Simulation summary

r2SCAN predicts that interfacial C in the Cu(111)/Ta-TaN(0001) coincidence interface (Ta-terminated TaN, WC structure type) (A = 0.66 nm² per solute, coincidence lattice of 4:3 surface meshes, azimuthal rotation 30°, TaN strained by -0.6% and -0.6%) (remark: this method missed its lab check; an idealized interface, with no sites tried inside the TaN; the two sides sheared, so it depends on the coverage; the host has moments that may be an artifact; the conductor would break within itself first) has a Rice-Wang strengthening energy per solute atom (positive = strengthening, negative = embrittling), solute remaining on the Cu surface of 1.74 eV and a change in work of separation per unit area (solute on the Cu fracture surface) of 0.42 J m-2.